DFT (r2SCAN) gives a neutral oxygen interstitial in TaTiVO6 [P4_2nm] (36-atom cell, from the pure elements) an E_form of 1.36 eV.